Computed values

Formula, Symmetry, System, Functional, Remark, Result
"sphalerite-type GaN with Li and Ta occupying 8.33% and 8.33% of the cation sublattice, respectively", -, "fully relaxed Ga40Li4Ta4N48 supercell, one special quasi-random structure", r2SCAN meta-GGA, the same calculation in HSE06 missed its lab check, calculated band gap (counting any defect levels) 1.23 eV
adsorbate-free Ir(111), -, "Cl atom (bonded to Si) of intact adsorbed SiMe2Cl2, θ = 0.98 nm⁻²", r2SCAN ΔSCF on r2SCAN+rVV10 geometries, "its lab check passed, but had no case like this; at best metastable, as a reacted form is lower; the hole is probably overscreened in this small cell; a charge-transfer final state, so the main line may lie higher", "core-level Cl 2p3/2 binding energy (from the Fermi level, calibrated to one measured line) 199.86 eV"
In vacancy near the interface of pseudomorphic In0.5Ga0.5As on InP(001), -, "8.1 Å into the In0.5Ga0.5As from interface 1, at a site bonded to 4 As, Fermi level at the VBM of In0.5Ga0.5As, against tetragonal In", HSE06 hybrid DFT, one site in one model; the defect moves or rebonds away from this site; not converged with the cell's size; a hybrid's energy for a metal is a doubtful reference; not checked against measurements, formation energy (charge +1) 2.85 eV
monoclinic HfO2, P21/c, "Lu on Hf's site next to Ta on Hf's site, charge +1, spin 1/2, about C1 symmetry, nucleus: Lu with 7 O at 2.15 to 2.33 Å, part of the defect, 2.33 Å from the atom with the most spin", PBEsol on HSE06 geometries, -, net spin on the atom (in its Voronoi cell) 0.006 electrons
wet-etch step in which HF and H3O⁺ in water jointly break the In-O bond of the In2O3 cluster model In(OH)2(H2O)-OIn(OH)2(H2O), -, "3 extra explicit H2O, [preassociated etchant] = 1 M, via initial coordination of the entering group to the metal", r2SCAN-D4/SMD//B3LYP-D4, "this method missed its lab check; a structure keeps a stray imaginary mode; includes the metal's uptake of water; the metal may hold too few waters; forms with a further bridge, which can be much lower, were left out", "Gibbs energy of the first intermediate relative to the separated reactants (with the bond whole and a new group other than water on the metal, 25 °C) -151.0 kJ/mol"
cubic zirconium mononitride, Fm-3m, "compressed along the [100] axis, cell otherwise free to relax", r2SCAN meta-GGA, -, "transverse strain (along [010], at 0.8% compressive strain) 0.1 %; transverse strain (along [010], at 2% compressive strain) 0.4 %; transverse strain (along [010], at 4% compressive strain) 0.8 %; transverse strain (along [010], at 6% compressive strain) 1.2 %; transverse strain (along [010], at 8% compressive strain) 1.6 %; transverse strain (along [010], at 10% compressive strain) 2.2 %"
clean AlAs(001) c(4×4)β, -, "reaction HCl(g) → Cl* + H* (dissociative adsorption) at the two atoms of one dimer (bare As and bare As), central dimer of the block, 1.28 nm² supercell", r2SCAN+rVV10, -, Cl-As distance at the transition state (a bond that the reaction forms) 2.96 Å; H-As distance at the transition state (a bond that the reaction forms) 1.56 Å; Cl-H distance at the transition state (a bond that the reaction breaks) 2.01 Å; lower bound on the transition state's imaginary frequency 555 cm-1
wurtzite GaN, P63mc, "Mo on Ga's site, charge +1, spin 1, about C3v symmetry, nucleus: Ga with 4 N at 1.93 to 1.99 Å, 3.17 Å from the atom with the most spin, mean of 3 alike", r2SCAN on HSE06 geometries, the isotropic part lacks core polarization; in a test radical the isotropic part was over 25% off the all-electron value, isotropic ⁶⁹Ga hyperfine coupling a 58.9 MHz; axial ⁶⁹Ga hyperfine coupling b (A∥ = a + 2b) 2.71 MHz
4H-SiC, P63mc, "Cl on C's site, 4H polytype, hexagonal (h) C site, charge -1, no free-carrier scattering, 1e20 defects/cm³", HSE06 (partly with r2SCAN force constants) + T-matrix and Boltzmann transport, "the same calculation in r2SCAN missed its lab check on dopants that give free carriers; from a small supercell, whose images affect the defect strongly", mean phonon-defect scattering rate from the mass change alone (2 THz) 0.052 ns⁻¹; mean phonon-defect scattering rate from the mass change alone (3 THz) 0.28 ns⁻¹; mean phonon-defect scattering rate from the mass change alone (4 THz) 1.0 ns⁻¹; mean phonon-defect scattering rate from the mass change alone (6 THz) 8.0 ns⁻¹; mean phonon-defect scattering rate from the mass change alone (8 THz) 47 ns⁻¹; mean phonon-defect scattering rate from the mass change alone (12 THz) 22 ns⁻¹
reaction NiCp2(g) + CH3CH(CH3)OH(g) → Ni(s) + 2 CpH(g) + CH3C(CH3)O(g), -, -, ωB97M-V with measured sublimation enthalpies, this method missed its lab check, reaction enthalpy at 298 K -0.17 eV
cubic Al4 As1 Sb3, P-43m, "vanadium-on-Al substitution, chemically ordered alloy, elemental reservoirs (Δμi = 0 for all species)", HSE06 hybrid DFT, a hybrid suits this metal reservoir poorly; not checked against measurements, formation energy with Fermi level in mid gap 0.64 eV; most stable charge with Fermi level in mid gap 0.00 e; formation energy with Fermi level at valence band top (charge 0) 0.64 eV; formation energy with Fermi level at valence band top (charge -1) 1.52 eV
aqueous reaction between the HF2⁻ anion and SiH(OH)2-H that breaks the Si–H bond, -, "plus 3 explicit H2O, etchant conc. 1 M, proceeding associatively", ωB97M-V/SMD//B3LYP-D4, this method missed its lab check, "Gibbs energy of the reactant complex relative to the separated reactants (25 °C) 8.4 kJ/mol; Gibbs energy of the first transition state relative to the separated reactants (Si-F forms, 25 °C) 38.5 kJ/mol; Gibbs energy of the intermediate relative to the separated reactants (adduct, 25 °C) 21.7 kJ/mol; Gibbs energy of the second transition state relative to the separated reactants (Si-H breaks and H transfer, 25 °C) 53.4 kJ/mol; Gibbs energy of the product complex relative to the separated reactants (25 °C) -89.4 kJ/mol"
dissociation of adsorbed CCHCHCHO into adsorbed CCHCHCO and H on Pt(111), -, -, harmonic transition-state theory on optB88-vdW//rev-vdW-DF2, the same calculation in rev-vdW-DF2 missed its lab check on barriers, "log10 of the forward rate constant in s⁻¹ (200 °C) 9.0; log10 of the forward rate constant in s⁻¹ (300 °C) 9.8; log10 of the forward rate constant in s⁻¹ (400 °C) 10.3; log10 of the backward rate constant in s⁻¹ (300 °C, per site at unit coverages) 3.5"
H2* → 2 H* on Rh(211) with 2.2 nm⁻² of preadsorbed hexafluoroacetylacetonate, -, "1.78 nm² cell, hfac: hexafluoroacetylacetonate", harmonic transition-state theory on optB88-vdW//rev-vdW-DF2, the same calculation in rev-vdW-DF2 missed its lab check on clean surfaces' barriers; it may split as it lands; the search may have missed a lower arrangement of the layer, log10 of the forward rate constant in s⁻¹ (200 °C) 13.0; log10 of the forward rate constant in s⁻¹ (300 °C) 13.1; log10 of the forward rate constant in s⁻¹ (400 °C) 13.1
Co, Fm-3m, "solute Al on the (111) surface, unreconstructed, with the B step (close-packed, with a triangular microfacet), on the vicinal (332) surface with terraces 11.3 Å wide, one Al per 7.3 Å of step, with Al attached to the step as an adatom", DFT (PBEsol), -, magnetic moment of Al 0.0 μB
hydroxylated α-Al2O3(0001) surface with 15.3 bridging OH groups per nm², -, "C atom (bonded to 3 C; 3.0 Å above the adsorbate-free surface's top heavy atom) of intact adsorbed Mg(EtCp)2, θ = 0.73 nm⁻²", PBEsol ΔSCF on r2SCAN+rVV10 geometries, "its lab check passed, but had no case like this; partly dissociated, with a bond stretched by over 18%", "core-level C 1s binding energy (from the vacuum level of the adsorbate-free surface, calibrated to one measured line) 287.15 eV"
ZnSe, F-43m, "in tension along [111], other stresses relaxed", r2SCAN meta-GGA, -, "transverse strain (along [1-10], at 1% tensile strain) -0.2 %; transverse strain (along [1-10], at 2.5% tensile strain) -0.6 %; transverse strain (along [1-10], at 5% tensile strain) -1.0 %; transverse strain (along [1-10], at 7.5% tensile strain) -1.5 %; transverse strain (along [1-10], at 10% tensile strain) -1.8 %; transverse strain (along [1-10], at 12.5% tensile strain) -2.0 %"
otherwise adsorbate-free Ge(001)-(2×1), -, "reaction Al(CH3)2* → AlCH3* + CH3* (decomposition of an adsorbed fragment; the group's CH3 moves to a surface Ge atom that is three or more bonds from its site, and its Al atom bonds to a surface Ge atom that is bonded to its site) at neighbouring atoms of two dimers in one row (Ge-Al(CH3)2 and Ge-CH3), 2.56 nm² slab cell", rev-vdW-DF2//r2SCAN+rVV10, not checked against measurements; the initial surface has a lower form; the surface rearranged as it relaxed, "reaction energy (to the product, at the best site found) -0.31 eV"
reaction 5 MoH2Cp2(g) + Si3H8(g) → Mo5Si3(s) + 10 CpH(g) + 4 H2(g), -, -, r2SCAN+rVV10//rev-vdW-DF2, "this method missed its lab check, putting depositions too far uphill", electronic reaction energy -2.27 eV; reaction free energy with each gas at 1 bar (200 °C) -7.69 eV; reaction free energy with each gas at 1 bar (300 °C) -8.86 eV; reaction free energy with each gas at 1 bar (400 °C) -10.00 eV
the gas-phase abstraction Ru(CH2CHCH2)2(cod) + CH3 → Ru(cyclo[CH2CH2CHCHCH2CHCHCH])(CH2CHCH2)2 + CH4, -, "cod: 1,5-cyclooctadiene", transition-state theory with Eckart tunneling on r2SCAN-D4//ωB97X-D3(BJ), not checked against measurements, "log10 of the rate constant in cm³ molecule⁻¹ s⁻¹ (100 °C, high-pressure limit) -15.0; log10 of the rate constant in cm³ molecule⁻¹ s⁻¹ (200 °C, high-pressure limit) -14.6; log10 of the rate constant in cm³ molecule⁻¹ s⁻¹ (300 °C, high-pressure limit) -14.3; log10 of the rate constant in cm³ molecule⁻¹ s⁻¹ (400 °C, high-pressure limit) -14.1"
O vacancy near the HfO2/SiO2/Si0.75Ge0.25(001) interface (Si0.75Ge0.25 strained to Si), -, "0.3 Å into the Si0.75Ge0.25 from interface 1, the upper (001) face of Si0.75Ge0.25 against SiO2, total charge 0, reaction: Si-Si + H2S → Si-SH + H-Si", HSE06 hybrid DFT, one path at one site in one model; an end point may not be fully relaxed; the path dips below its end; not checked against measurements, reaction energy (final less initial state) 1.46 eV
amorphous Ga-Zn oxide (Ga:Zn = 1:2), -, "Ga atom (bonded to 4 O; 2.56 Å from the defect) at interstitial H (charge -1; as a hydroxyl; nearest metals Zn at 2.4 Å, Ga at 2.6 Å, Zn at 2.6 Å, Ga at 2.6 Å and Zn at 3.0 Å)", LAK on r2SCAN geometries, "such values missed their lab check; a learned potential made the glass; metals trap two of the electrons, and in HSE06 such forms are almost never as stable as charge +1", quadrupole coupling C_Q of ⁷¹Ga 17.2 MHz
cubic Ru1 Ti1, Pm-3m, "vacancy-assisted Mn migration, substitutional on the Ru site, paired with V_Ru", PBEsol on r2SCAN geometries, not checked against measurements, solute-vacancy binding energy (positive if they attract) -0.03 eV
orthorhombic Ga1 Pt1 Sc1, Pnma, "J ⟂ [010] within the (001) surface plane, single crystal, Fuchs-Sondheimer-type diffuse surfaces with p = 0", r2SCAN + a Boltzmann size-effect model, not checked against measurements; its bulk resistivity comes from a calculation that missed its lab check, square-wire resistivity at 295 K (5 nm wide) 34.2 μΩ cm; square-wire resistivity at 295 K (10 nm wide) 28.0 μΩ cm; square-wire resistivity at 295 K (20 nm wide) 24.9 μΩ cm
Al2SbAs, P-4m2, "interstitial Ru, an ordered alloy", r2SCAN+rVV10, the spin is unsure; a lower state may be missing, "unpaired electrons (charge +2) 0.0; unpaired electrons (charge +1) 1; unpaired electrons (charge 0) 2; local moment on the Ru atom (charge +1, in its PAW sphere) 0.82 μB; local moment on the Ru atom (charge 0, in its PAW sphere) 1.48 μB"
gaseous Co(CO)(NO)(thf), -, name: carbonyl(nitrosyl)(tetrahydrofuran)cobalt, G0W0@ωB97X-D3(BJ)//ωB97X-D3(BJ), not checked against measurements; spin-contaminated, "binding energy of occupied level 19 (counted from the highest, with levels of like energy grouped) 14.7 eV; binding energy of occupied level 20 (counted from the highest, with levels of like energy grouped) 15.1 eV; binding energy of occupied level 21 (counted from the highest, with levels of like energy grouped) 15.3 eV; binding energy of occupied level 22 (counted from the highest, with levels of like energy grouped) 15.3 eV; binding energy of occupied level 23 (counted from the highest, with levels of like energy grouped) 16.0 eV; binding energy of occupied level 24 (counted from the highest, with levels of like energy grouped) 16.0 eV"
BN, F-43m, "Ti on B's site, charge -1, spin 1, about Td symmetry, nucleus: N with 4 B at 1.53 to 1.57 Å, 4.0 Å from the atom with the most spin, mean of 12 alike", HSE06 hybrid DFT, -, net p spin on the atom (in its PAW sphere) 0.001 electrons
a-Al2SiO5, -, "reaction Al-O + HCl → Al-Cl + H-O of one molecule with one Al-O bond, mean value for 3 representative bonds", PBE0-D3(BJ) on r2SCAN+rVV10 geometries, the same calculation in r2SCAN+rVV10 missed its lab check on reaction energies; a learned potential made the glass; the search is unsure in glasses with a metal; many such bonds gave no path; at some sites the attacked bond doesn't fully break, "reaction energy (from the free gas and the empty glass, negative if favourable) 1.45 eV"
clean Mo(110) + 4.8 S/nm², -, "recoil ejection of S from the surface, outermost S atom with 3 S-Mo bonds to the surface, recoil along the outward surface normal, 0.84 nm² cell, 0 K", RPBE on r2SCAN geometries, the same calculation in r2SCAN missed its lab check on differences between elements' cohesive energies, frozen-atom removal energy (to take neutral S far away with every atom frozen) 5.32 eV
F on O's site in amorphous In-Ga-Zn oxide (In:Ga:Zn = 1:2:1), -, "at an O site originally bonded to Ga at 1.85 Å, Ga at 1.86 Å, In at 2.22 Å", HSE06 (relaxed in HSE06), a learned potential made the glass; not checked against measurements; one site in one model, "Fermi level, counted upwards from the conduction band minimum, at which the ion takes two electrons and parts into a neutral O vacancy and a distant ion (charge +1) 0.66 eV"
"yttrium-doped HfO2 in the polar Pca2_1 phase, Y on 6.25% of cation sites with compensating V_O on 1.56% of O sites", -, "film orientation (001), biaxial strain +1%, one Hf30Y2O63 SQS, switching path: uniform, via Pbcm, oxygen through the cation planes", r2SCAN+rVV10, not checked against measurements, "switching barrier 167.1 meV per formula unit; energy of the reversed state relative to the start, with the dopants left in place 3.5 meV per formula unit; spontaneous polarization (half the charge switched along c) 68.3 μC/cm²"
low-cristobalite SiO2(101) with 4.9 NH2 per square nanometre, -, "etch step (*O)3Si(NH2) + HF(g) + H2O(g) → (*O)2SiF(NH2) + *OH + H2O(g) (HF breaking the Si-O back bond, with H2O as the proton's relay), periodic slab with a lateral area of 1.63 nm²", transition-state theory on HSE06-D3(BJ)//r2SCAN+rVV10, "r2SCAN+rVV10 missed its lab check on barriers; a lower path may exist; the products lie above the transition state; the surface is metastable, as it has a lower form", "log10 of the rate constant of crossing the barrier in s⁻¹ (from the adsorbed state, 25 °C) -13.8; log10 of the rate constant of crossing the barrier in s⁻¹ (from the adsorbed state, 250 °C) -2.9; log10 of the rate constant of crossing the barrier in s⁻¹ (from the adsorbed state, 600 °C) 2.9"